| Crystal | Space group | Case | Theory | Remark | Relaxation energy in charge state +1, from the equilibrium geometry of charge state 0 [eV] | Huang–Rhys factor S for relaxation in charge state +1 from the geometry of charge state 0 | 1D effective phonon energy ħΩ, charge +1, +1/0 CCD [meV] | Relaxation energy in charge state 0, from the equilibrium geometry of charge state +1 [eV] | Huang–Rhys factor S for relaxation in charge state 0 from the geometry of charge state +1 | 1D effective phonon energy ħΩ, charge 0, +1/0 CCD [meV] |
|---|---|---|---|---|---|---|---|---|---|---|
| monoclinic HfO2 | P21/c | interstitial H next to interstitial N, net spin 1 μB at charge +1 and 0 μB at charge 0, in a metastable form at charge 0 | HISS | one charge is never the lowest (negative U); such values missed their lab check | 1.54 | 39 | 35 | 1.62 | 40 | 37 |